First-principles data

At the r2SCAN+rVV10 level, a surface Ir atom (bonded to 9 Ir, and to 2 C of the adsorbate; 0.1 Å above the adsorbate-free surface's top heavy atom) beside intact adsorbed C2H2 on adsorbate-free Ir(111) (θ = 0.98 nm⁻²) shows a shortest Ir–Ir bond of 2.71 angstrom, a largest bonded Ir–Ir distance of 2.78 angstrom, a min. Ir-C bond length (C in adsorbate) of 2.18 angstrom and a longest Ir–C bond length to the adsorbate of 2.19 angstrom.